According to r²SCAN, stannite-type Cu₂ZnSnSe₄ has a formation energy from the elements of -0.5 eV/atom. In experiments on Cu2ZnSnSe4 (I-4), the formation enthalpy is -391.91 kJ/mol (298 K, calorimetry from elements).